Within r2SCAN, SrZn12 (I4/mmm, no. 139) is found to have an interband ε2 (3 eV) of 11 and an interband ε2 (5 eV) of 3.3.
Hf3Ni2RhGa3 (P-62m, no. 189) was studied in r2SCAN, where its nearest neighbours (Ni–Ga) equals 2.55 Å, its nearest neighbours (Rh–Ga) equals 2.55 Å and its nearest neighbours (Hf–Ni) equals 2.71 Å.
ScHf4In5 (P4/mmm, no. 123) was studied in r2SCAN, where its states at the Fermi level per eV per atom of its element (Sc 3d) equals 0.75, its states at the Fermi level per eV per atom of its element (Hf 5d) equals 0.83, its states at the Fermi level per eV per atom of its element (In 5s) equals 0.019 and its states at the Fermi level per eV per atom of its element (In 5p) equals 0.18.
Within r2SCAN, CaNi9Si2 (I41/amd, no. 141) is found to have a resistivity times mean free path along worst axis of 14.1 ×10⁻¹⁶ Ω m².
BaSrAuO3 (C2/m, no. 12) was studied in r2SCAN, where its volume equals 17.2 Å³ per atom.
Within r2SCAN, ilmenite NaSbO3 is found to have a field gradient Vzz (Na) of 0.087 ×10²¹ V/m², a field gradient's asymmetry (Na) of 0.00, a quadrupole coupling size (Na) of 0.220 MHz, a highest NQR line (Na) of 0.110 MHz, a field gradient Vzz (Sb) of 3.37 ×10²¹ V/m² and a field gradient's asymmetry (Sb) of 0.00.
Sr2IrAuAl4 (Amm2, no. 38) was studied in r2SCAN, where its resistivity times mean free path along worst axis equals 24.7 ×10⁻¹⁶ Ω m².
C14H12BBrF4O2 (P-1) was studied in r²SCAN+rVV10, where its electrons per atom (filled shells, C 2p) equals 2.8, its band centre from the valence band top (filled shells, C 2p) equals -4.07 eV, its electrons per atom (filled shells, H 1s) equals 0.7, its band centre from the valence band top (filled shells, H 1s) equals -4.81 eV, its electrons per atom (filled shells, B 2p) equals 0.8 and its band centre from the valence band top (filled shells, B 2p) equals -5.53 eV.
Within r²SCAN+rVV10, Ba2AgP (R-3m, no. 166) is found to have a nearest neighbours (Ba–P) of 3.18 Å and a nearest neighbours (Ba–Ag) of 3.54 Å.
Within r²SCAN+U, V4O5F7 (P1, no. 1) is found to have an other spins edge below the valence band top of 1.65 eV and an other spins edge above the conduction band bottom of 0.71 eV.
(N2H5)2(C6O4Cl2) (P21/c, no. 14) was studied in r²SCAN+rVV10, where its electrons per atom (filled shells, N 2p) equals 3.8, its band centre from the valence band top (filled shells, N 2p) equals -6.96 eV, its electrons per atom (filled shells, Cl 3p) equals 5.1 and its band centre from the valence band top (filled shells, Cl 3p) equals -3.86 eV.
ScHfAl6 (P4/mmm, no. 123) was studied in r2SCAN, where its interband ε2 (0.5 eV) equals 53, its interband ε2 (0.75 eV) equals 40, its interband ε2 (1 eV) equals 22, its interband ε2 (1.25 eV) equals 15, its interband ε2 (1.5 eV) equals 13 and its interband ε2 (2 eV) equals 21.
Within r2SCAN, ZrAl7 (Fm-3m, no. 225) is found to have a plasma frequency of 6.58 eV, a rms Fermi velocity of 7.82 ×10⁵ m/s and a resistivity times mean free path of 9.77 ×10⁻¹⁶ Ω m².
Within r2SCAN, AcAuAsH (P3m1) is found to have an energy above hull of 0.0 meV/atom, a cohesive energy of 3.94 eV/atom, a density of 10.31 g/cm³ and a formation energy with spin-orbit coupling of -0.906 eV/atom.
Cs2NaEuF6 (Fm-3m, no. 225) was studied in r2SCAN, where its electron density of states mass equals 14 m_e, its effective density of conduction states at 300 K equals 1.3e+21 per cm³, its distance to the conduction bottom of the other spin equals 3.74 eV, its hole density of states mass equals 35 m_e, its effective density of valence states at 300 K equals 5.1e+21 per cm³ and its distance to the next valence band of its spin equals 0.00 eV.
TaFe2Zn (Fm-3m, no. 225) was studied in r2SCAN, where its permittivity at 633 nm (ε1) equals 2.1 and its permittivity at 633 nm (ε2) equals 17.
Within r2SCAN, Y3Rh4Ge4 (Immm) is found to have a volume of 18.8 Å³ per atom.
Within r2SCAN, Mg3InAl (Pnma, no. 62) is found to have a states at the Fermi level per eV per atom of its element (In 5s) of 0.072, a states at the Fermi level per eV per atom of its element (In 5p) of 0.46 and a states at the Fermi level per eV per atom of its element (Al 3p) of 0.39.
Within HSE06, SrScOsO6 (P312, no. 149) is found to have a sizes of the largest moments within atomic spheres (Os) of 0.43 μB.
Mn6AlSi (P4/mmm, no. 123) was studied in r2SCAN, where its colour CIELAB (L*) equals 78, its colour CIELAB (a*) equals -1, its colour CIELAB (b*) equals 5 and its colour CIELAB (C*) equals 5.
AmV2(P2O7)2 (P-1) was studied in r²SCAN+U, where its sizes of spin moments (with spin-orbit coupling, Am) equals 5.79 μB and its net spin moment (with spin-orbit coupling) equals 10.85 μB per formula unit.
Within r2SCAN, TiV4Mn (C2/m, no. 12) is found to have a mean Bader basin volume (Ti) of 11.2 Å³, a mean Bader basin volume (V) of 13.9 Å³ and a mean Bader basin volume (Mn) of 16.6 Å³.
Ba6Pd2Cu (C2/m) was studied in r²SCAN+rVV10, where its log moment slope with log volume equals -1.15 and its hydrostatic bulk modulus equals 11.9 GPa.
Y2Cu4ZnSi3 (P-4m2, no. 115) was studied in r2SCAN, where its permittivity at 633 nm (ε1) equals -1.1 and its permittivity at 633 nm (ε2) equals 13.